Calculated properties

Zn2SSe (P-4m2), +1.5% biaxial strain in the (001) plane, other dimensions held | PBEsol | direction-averaged hole mass mh (harmonic mean) 0.260 m_e
tetragonal AgInS2, -2% biaxial strain in the (110) plane | PBEsol (remark: doubtful: the gap is so narrow that the bands may be inverted) | direction-averaged hole mass mh (harmonic mean) 0.160 m_e
MgZnO2 (Pmmn), +1.2% uniaxial strain along [001] | PBE | direction-averaged hole mass mh (harmonic mean) 1.348 m_e | elastic strain energy 0.932 meV atom⁻¹ | uniaxial stress σ (positive in tension) 2.668 GPa
Al4PAs2Sb (R3m) | r2SCAN+D4 | direction-averaged hole mass mh (harmonic mean) 0.285 m_e